AgCuBeSiTe4 in P2 was studied in HSE06+D3, where its calculated band gap equals 1.6 eV.